r²SCAN+rVV10 predicts that La-doped tetragonal HfO₂ (P42/nmc) with 12.5% cation-site substitution and 3.12% of O sites vacant for charge compensation, the dopants filling adjacent cation planes one by one normal to the polar-phase a axis (variable-cell relaxation to zero stress, Hf₂₈La₄O₆₂ supercell) (remark: not checked against measurements; the tetragonal cell is distorted, and is tetragonal only on average) has a smallest pseudocubic lattice constant of 5.118 Å, an intermediate edge length of the pseudocubic cell of 5.168 Å and a pseudocubic long-axis length of 5.175 Å.